DFT results

Formula; Space group; Method; Result
PbBa₄At₄; C2/m; r²SCAN+rVV10; "average Bader volume of Ba 32.1 Å3; average Bader volume of Pb 64.4 Å3; average Bader volume of At 63.7 Å3"
ErNaS₂; R3̄m; r²SCAN; "average Bader volume of Na 9.2 Å3; average Bader volume of Er 14.7 Å3; average Bader volume of S 32.3 Å3"